First-principles data

formula; system; functional; remark; log10 of the reactive sticking coefficient at 300 °C, neglecting site blocking by the layer
the reaction MoO2(acac)2* → MoO2(CH3C(O)CC(CH3)O)(acac)* + H* on Mo(110) precovered with 4.6 H per nm²; 1.75 nm² cell, acac: acetylacetonate; harmonic transition-state theory on RPBE//rev-vdW-DF2; may be too fast, as any rise to the separated fragments isn't counted; 0.0